Calculated properties

r2SCAN run on Ni1 Si1 in Pnma, no. 62, interstitial bromine (Br(i)), most stable site, Br takes a site of Si and pushes that atom out, Br next to 6 Ni and 3 Si, one Si atom moved from its own site to a site of Ni, host Ni displaced off the lattice sites finished: shortest Br-Ni distance = 2.41 Å, shortest Br-Si distance = 2.70 Å, distance of Br from the nearest ideal Si site (a vacated one) = 0.12 Å